## amorphous In-Zn mixed oxide with a molar In-to-Zn ratio of 1:1, O atom (bonded to 1 In and 3 Zn; to 1 In and 2 Zn without the defect; 3.44 Å from the defect) at interstitial H (charge -1; as a hydroxyl; nearest metals Zn at 2.5 Å, In at 2.6 Å, In at 2.8 Å, Zn at 2.8 Å and In at 3.5 Å)
r2SCAN results
remark: such values missed their lab check; a learned potential made the glass; it may ionize in a larger cell; metals trap two of the electrons, and in HSE06 such forms are almost never as stable as charge +1; includes a lasting rearrangement of the glass
¹⁷O quadrupole coupling constant (C_Q): 3.21 MHz
η (EFG): 0.46

## amorphous Ga-Zn oxide (Ga:Zn = 5:1), O atom (bonded to 3 Ga and 1 Zn at 1.86 to 2.43 Å), defect-free, quenched sample 5
r2SCAN results
remark: such values missed their lab check; a learned potential made the glass
¹⁷O quadrupole coupling constant (C_Q): 2.11 MHz
η (EFG): 0.86

## amorphous In-Zn oxide (In:Zn = 5:1), O atom (bonded to 4 In; to 3 In without the defect; 3.33 Å from the defect) at an O vacancy (charge 0; the missing O was bonded to 2 In and 1 Zn; nearest metals Zn at 1.7 Å, In at 2.1 Å, In at 2.5 Å, Zn at 2.7 Å and In at 3.0 Å)
LAK on r2SCAN geometries results
remark: such values missed their lab check; a learned potential made the glass; it may ionize in a larger cell
¹⁷O quadrupole coupling constant (C_Q): -2.54 MHz

## amorphous mixed oxide of indium, gallium and zinc in the atomic proportions 3:1:1, O atom (bonded to 3 In and 1 Ga at 2.08 to 2.41 Å), quenched, defect-free, sample ID 7
HSE06 on r2SCAN geometries results
remark: such values missed their lab check; a learned potential made the glass
¹⁷O quadrupole coupling constant (C_Q): 0.84 MHz

## InGaZnO$_4$ (amorphous), O atom (bonded to 1 In, 1 Ga and 1 Zn; 3.94 Å from the defect) at an O vacancy (charge +2; the missing O was bonded to 4 Zn; nearest metals Zn at 2.3 Å, Zn at 2.4 Å, Zn at 2.4 Å, Zn at 3.3 Å and Zn at 3.4 Å)
LAK on r2SCAN geometries results
remark: such values missed their lab check; a learned potential made the glass
¹⁷O quadrupole coupling constant (C_Q): 4.36 MHz

## amorphous In-Ga mixed oxide with a molar In-to-Ga ratio of 1:2, O atom (bonded to 2 In and 1 Ga; 3.50 Å from the defect) at an O vacancy (charge 0; the missing O was bonded to 1 In and 2 Ga; nearest metals Ga at 1.2 Å, In at 2.2 Å, Ga at 2.6 Å, Ga at 2.8 Å and Ga at 3.5 Å)
HSE06 on r2SCAN geometries results
remark: such values missed their lab check; a learned potential made the glass
¹⁷O quadrupole coupling constant (C_Q): 4.26 MHz

## amorphous mixed oxide of indium, gallium and zinc in the atomic proportions 2:1:2, O atom (bonded to 1 In, 1 Ga and 2 Zn; 3.94 Å from the defect) at two interstitial H from a split H2 (charge 0; as one H on metal and a hydroxyl; the metals nearest to either H are Zn at 1.6 Å, In at 2.7 Å, In at 2.8 Å, Zn at 2.8 Å and In at 3.1 Å)
HSE06 on r2SCAN geometries results
remark: such values missed their lab check; a learned potential made the glass; the sign means little, as η is near 1
¹⁷O quadrupole coupling constant (C_Q): 3.02 MHz

## amorphous In-Ga mixed oxide with a molar In-to-Ga ratio of 1:5, O atom (bonded to 1 In and 2 Ga; 3.68 Å from the defect) at interstitial H (charge -1; as H on metal; nearest metals Ga at 1.6 Å, Ga at 1.7 Å, Ga at 2.7 Å, Ga at 3.1 Å and Ga at 3.1 Å)
HSE06 on r2SCAN geometries results
remark: such values missed their lab check; a learned potential made the glass; usually not the lowest form at this charge
¹⁷O quadrupole coupling constant (C_Q): 5.64 MHz